Computed values

- Sn3S2Te2Se2, sheet: PET-OMat-S (machine-learned potential) (remark: doubtful: the cell and its end members may not have kept one structure) mixing energy relative to isostructural Sn3S2Se4 and Sn3S2Te4 sheets -6.478 meV per atom